Compound	Case	Method	Remark	Result
AlSb (F-43m) with Zn on 3.12% of the Al sites (5.4×10²⁰ cm⁻³)	periodic array of neutral dopants, at the undoped r2SCAN+rVV10 lattice, no spin-orbit coupling	r²SCAN	not checked against measurements	Fermi level below the valence band edge 0.168 eV; Fermi level below the conduction band edge 1.601 eV
InAlP2 (P-4m2) with Mg on 12.5% of the In sites (1.4×10²¹ cm⁻³)	ordered alloy, periodic array of neutral dopants, at the undoped r2SCAN lattice, no spin-orbit coupling	r²SCAN	not checked against measurements	Fermi level below the valence band edge (undoped host with as many holes in rigid bands) 0.297 eV; density of states at the Fermi level (undoped host with as many holes in rigid bands) 9.4e+21 per eV per cm³